## CoV$_8$ (I4/mmm, no. 139), (110) surface, 6.2 Å slab
r2SCAN+rVV10 results
work function Φ: 5.01 eV

## SnInSe$_3$, neutral Sn monovacancy (V$_\text{Sn}$) in a sheet, supercell of 30 atoms
r2SCAN results
work function Φ: 5.95 eV

## CuMgAs (P6$_3$mc, no. 186), (10-10) surface, 10.6 Å slab
BEEF-vdW results
remark: doubtful
work function Φ: 4.67 eV

## Co$_5$Rh$_4$ (I4/mmm, no. 139), (100) surface, 7.7 Å slab
rMS-RPBEl results
work function Φ: 4.43 eV

## BiYBa (I4/mmm, no. 139), (100) surface, 4.9 Å slab
r2SCAN results
work function Φ: 2.81 eV

## Al$_8$Au (I4/mmm, no. 139), (001) surface, 6.0 Å slab
HSE06 results
work function Φ: 4.60 eV

## PtSbAs (P2$_1$/c, no. 14), (001) surface, 12.5 Å slab
r2SCAN+SOC results
work function Φ: 4.94 eV

## Nb$_2$HfN (P4/nmm, no. 129), (101) surface, 9.3 Å slab
HSE06 results
work function Φ: 3.83 eV

## MoZr$_2$Ge$_2$ (P4/mbm, no. 127), (100) surface, 6.8 Å slab
HSE06 results
work function Φ: 3.93 eV

## ordered W$_{1.5}$Mo$_{0.5}$Cr (P4/mmm, no. 123), (101) surface, 11.6 Å slab
BLYP results
work function Φ: 3.85 eV

## In$_2$S$_2$Se, neutral Se monovacancy (V$_\text{Se}$) in a sheet, supercell of 35 atoms
HSE06 results
work function Φ: 5.07 eV

## Al$_4$RuMo (Cmmm, no. 65), (010) surface, 12.7 Å slab
PBEsol results
work function Φ: 3.86 eV

## PdPt$_2$Sr$_6$ (P-31m, no. 162), (10-11) surface, 14.1 Å slab
r2SCAN results
work function Φ: 2.57 eV

## PtSe$_4$, Ir atom occupying a Pt lattice site (Ir$_\text{Pt}$) in a sheet, 1 out of 4
PBEsol results
work function Φ: 5.08 eV

## IrTaSi (Pnma, no. 62), (110) surface, 8.1 Å slab
HSE06 results
work function Φ: 4.54 eV

## Zn$_2$Ni$_3$W (P4/mmm, no. 123), (101) surface, 10.3 Å slab
PBEsol results
work function Φ: 4.50 eV